Calculated properties

With DFT (r2SCAN), we obtain for the (10-11) surface of Ti3V2Ge3 in P63/mcm a specific surface energy of 2.2 J/m^2.

Calculations on CePd5Ag2 in I4/mmm with r2SCAN+rVV10 yield an enthalpy of formation of -0.5 eV/atom.

Calculations on BaMg5Bi4 in P-3m1 with Boltzmann equation in r2SCAN+rVV10 yield a coherence fraction κ_C/(κ_P + κ_C) at 300 K from r2SCAN BTE calculations of 11.50 %, a ratio of the largest to the smallest principal lattice thermal conductivity at 300 K in r2SCAN with van der Waals interactions of 1.07, a κ_lat along the lowest-conductivity axis (T = 300 K, r2SCAN+rVV10) of 1.15 W/(m K), a mean fractional phonon linewidth ⟨Γ/ω⟩ at T = 300 K from vdW-corrected r²SCAN of 5.4 % and an orientation-averaged phonon thermal conductivity at 300 K from r²SCAN Boltzmann transport calculations of 1.17 W/(m K).

With Boltzmann equation in r2SCAN, with W's mass set to 127.6, we obtain for inverse trirutile Cr2O6W (temperature: 300, mass of: W, mass: 127.6) (remark: without scattering by spins) an average lattice thermal conductivity at 300 K (BTE, r2SCAN) with the atomic mass of one element changed of 25.66 W/(m K), a largest eigenvalue of κ_lat (r2SCAN, phonon BTE, T = 300 K, one element's mass altered) of 26.03 W/(m K), a κ_lat along the lowest-conductivity axis (T = 300 K, BTE, r²SCAN, mass of one atomic species changed) of 25.48 W/(m K), a κ_lat anisotropy ratio (max/min) at 300 K from the r2SCAN phonon BTE with mass substitution on a single element of 1.02, a mean phonon thermal conductivity of the isotopically pure crystal at 300 K from the Boltzmann transport equation in r2SCAN, with the mass of one element altered of 25.92 W/(m K) and a κ_L along a at 300 K (BTE, r2SCAN, one element's mass modified) of 25.48 W/(m K).

With r2SCAN+rVV10, we obtain for Hg2MgTe3 in Imm2 an elastic shear modulus of 13 GPa and an elastic modulus (E) of 35 GPa.

With DFT (r2SCAN), we obtain for BaPd5Sn3 in Cmcm a ρ of 8.73 g/cm³, an E_compound − E_competing phases of 1 meV per atom, a crystal binding energy relative to isolated atoms of 4.23 eV/atom and a density of states at the Fermi level of 0.40 per eV per atom.

With DFT (r2SCAN), we obtain for AgDySi in P-62m (remark: 4f moments left out) a magnetization M of 0.0 μ_B/atom.

Calculations on Al3Pd2Pr3Pt in P-62m with DFT (r2SCAN) yield an enthalpy of formation of -0.9 eV/atom.

With hybrid DFT (HSE06), we obtain for O3PbZr in Amm2 a theoretical band gap E_g of 3.7 eV.

With DFT (r2SCAN), we obtain for Co4Sc5Zr in P4/mmm a cell volume per atom of 17 A^3/atom.

Calculations on F3Mn2O in Imma with Boltzmann equation in r2SCAN+U (remark: without scattering by spins) yield a lattice thermal conductivity anisotropy κ_max/κ_min at 300 K (r2SCAN+U) of 1.61, a r2SCAN+U phonon thermal conductivity at 300 K in the direction of poorest heat conduction of 4.54 W/(m K) and a r2SCAN+U BTE lattice thermal conductivity κ_lat at 300 K, averaged over x, y and z of 5.72 W/(m K).

Calculations on GePdY2 in Amm2 (spin-orbit: if heavy) with DFT (r2SCAN) yield a r2SCAN electron-phonon resistivity at 300 K in the lowest-resistivity direction, including any SOC correction of 22.34 μΩ cm, a resistivity anisotropy ρ_max/ρ_min (r2SCAN, with any spin-orbit correction) of 6.12, a phonon-limited electrical resistivity at 77 K from the Ziman formula of 7.29 μΩ cm, a relative increase in electron-phonon resistivity with temperature at 300 K in r²SCAN (spin-orbit correction included, if any) of 0.353 % per K, a Drude relaxation time at 300 K (r2SCAN, with any spin-orbit correction) of 14.8 fs and an unscreened free-carrier plasma energy (r2SCAN meta-GGA, any SOC correction included) of 2.83 eV.

Calculations on BeTe2Zn in P-4m2 (temperature: 900, carriers: electrons, doping: 19) with r2SCAN's bands with HSE06's correction to the gap (with spin-orbit coupling) yield a theoretical fundamental gap including spin–orbit effects of 2.25 eV.

With hybrid DFT (HSE06), we obtain for hexagonal LiSbZn in P63mc a theoretical E_g^dir of 1.06 eV and a theoretical fundamental gap including spin–orbit effects of 0.81 eV.

Calculations on CoCuGe2Hf2 in P3m1 with DFT (r2SCAN) yield a cell volume per atom of 16 A^3/atom.

With r2SCAN+rVV10, we obtain for a (10-14) slab of 3R-CaGe2 in R-3m a work function of 3.4 eV.